Calculations on a surface Si atom (bonded to O and 2 Si, and to S of the adsorbate; 1.4 Å below the adsorbate-free surface's top heavy atom) beside adsorbed atomic S on Si(100)-(2×1), with one OH and one H on each dimer, and every OH on the same side of the row (coverage 0.85 per nm²) with r2SCAN+rVV10 (remark: a bond of the surface opens) yield a bonded Si–O distance of 1.66 angstrom, a length of the Si–Si bond of 2.35 angstrom and a Si(surface)-S(adsorbate) bond distance of 2.17 angstrom.

Calculations on a Si atom (bonded to O and 3 C) of intact adsorbed SiMe3(OH) on amorphous Al₂O₃ with 7.2 OH groups/nm² (at a coverage of 0.90/nm²) with r2SCAN+rVV10 (remark: one small patch, and a learned potential made the glass; the surface is metastable, as it has a lower form) yield a bonded Si–O distance of 1.70 angstrom, a shortest Si–C bond of 1.85 angstrom, a Si-C bond length (max) of 1.86 angstrom and a height relative to the topmost heavy atom of the surface before adsorption of 1.1 angstrom.